NaPo2Y [No. 166] by GGA-PBEsol => lowest zone-centre optic mode frequency (negative when imaginary) 68.29 1/cm
C6H21AlN3P [No. 9] by rVV10 => enthalpy of formation -0.14 eV/atom
SrPtH4 [Immm], +3.38% shear strain between [001] and [100] by DFT-LDA => hole effective mass m_h* harmonically averaged over directions 0.397 m₀, E_strain 0.657 meV per atom, tangential stress 0.542 GPa
RuCrAs2 [Pmc21] by PBEsol+DMFT => largest persistent d-electron local moment in the paramagnet 2.096 μ_B, maximum short-time (τ = 0) d-shell moment 2.724 μ_B
Li2Si3O7 (lithium trisilicate) [No. 57], uniaxial ε_[100] = +1.6%, ε_⊥ = 0 by GGA-PBEsol => average electron effective mass 0.55 m₀
zinc-blende magnesium telluride, uniaxial strain ε = -3% along [111] by r2SCAN meta-GGA => median energy of optical transitions 5.556 eV, E_strain 4.661 meV per atom, longitudinal stress in uniaxial tension (+) or compression (−) -1.453 GPa
MnPd2 [Fmmm] by GGA-PBEsol => density 10.53 g cm⁻³, avg. NN distance r_NN 2.633 Å, lattice constant a 3.909 Å, unit cell dimension b 3.911 Å, lattice constant c 11.05 Å, ⟨d_NN⟩ (Mn site, 12-fold coordination) 2.677 Å
zircon gadolinium vanadate, uniaxial strain ε = +1% along [110] by GGA-PBEsol => max. atomic spin moment m_s 6.784 μ_B, E_strain 0.196 meV per atom, longitudinal stress in uniaxial tension (+) or compression (−) 0.511 GPa
Sc3As2Se [C2/c] by r2SCAN meta-GGA => enthalpy of formation -1.74 eV/atom
Cd3Ni6TaV2 [No. 65] by r2SCAN meta-GGA => volume per atom 13.6 Å^3/atom
IrRhIn4 [P4/mmm] by HSE06 hybrid DFT => D(E) averaged from about 0.2 eV below to about 0.2 eV above E_F 0.413 states/eV per atom
Ag2F4O2Ru [No. 12], -2% (010) biaxial strain by BLYP => calculated minimum direct band gap 0.861 eV
AgCuHgS4Si [No. 82] by PET-OMAD-S+D3(BJ) (machine-learned potential) => Hill shear modulus 21.18 GPa, VRH-averaged elastic modulus E 58.47 GPa, c11 100.8 GPa, c12 77.40 GPa, c13 70.22 GPa, c33 95.07 GPa
C13H10N4O5 [No. 5], at a pressure of 1.5 GPa by HISS (remark: doubtful) => average electron effective mass 2.58 m₀
Al4Nb2Y [No. 139] by r2SCAN meta-GGA => lowest zone-centre optic mode frequency (negative when imaginary) 135.7 1/cm
Ga2N4ScY [No. 160] by SevenNet-l3i5 (machine-learned potential) (remark: without LO-TO splitting) => highest-frequency Γ mode without LO–TO splitting 628 1/cm